Crystal; Space group; Theory; Result
ReO2F; Cmmm; r2SCAN+rVV10, from the optical spectrum; plasma frequency of the conduction electrons 3.47 eV
Na6O2(O2); C2/m; r2SCAN+rVV10; "ρ 2.40 g cm⁻³; cohesive energy 3.09 eV per atom"